Simulation summary

With r²SCAN+rVV10, we obtain for an unsupported (101) nanosheet comprising 5 cationic layers of t-ZrO₂ (P42/nmc) (indexed on a 3.6 × 3.6 × 5.2 Å cell, with 4 × (O replaced by NH) on each face per 45 Å² cell) (remark: not checked against measurements) an interlayer spacing between cation layers 1 and 2 (numbered from the surface, averaged over both faces) of 2.880 Å and an interlayer spacing between cation layers 2 and 3 (numbered from the surface, averaged over both faces) of 2.953 Å.
With r²SCAN+rVV10, we obtain for a free-standing (100) film of 6 cation layers cut from antipolar orthorhombic (Pbca) Hf0.5Zr0.5O2 (indexed on a 10.0 × 5.2 × 5.1 Å cell, Hf and Zr in alternate planes, at +1.5% biaxial strain, bare) (remark: not checked against measurements) an interlayer spacing between cation layers 1 and 2 (numbered from the surface, averaged over both faces) of 2.218 Å, an interlayer spacing between cation layers 2 and 3 (numbered from the surface, averaged over both faces) of 2.681 Å and an interlayer spacing between cation layers 3 and 4 (numbered from the surface, averaged over both faces) of 2.267 Å.